DFT-PBEsol predicts that diffusion of the pair of substitutional Mg and a vacancy on Si sites along the (131) twin boundary in C54 TiSi2 (with a the shortest axis and c the longest) (remark: not checked against measurements) has an energy change on moving the defect from bulk TiSi₂ to the boundary (negative if energetically favourable) of -1.82 eV.
DFT-PBEsol predicts that diffusion of the Ti self-interstitial along the coincidence interface of C54 TiSi2(001) with N-terminated wurtzite AlN(000-1) (supercell of 4:9 surface unit cells, 0.1° in-plane rotation, 2.5% and 1.9% strain applied to AlN, indexed with a < b < c) (remark: the same calculation in r2SCAN missed its lab check; an idealized interface; the defect's lowest form includes an antisite, and might come apart) has an energy change on moving the defect from bulk TiSi₂ to the boundary (negative if energetically favourable) of -3.07 eV.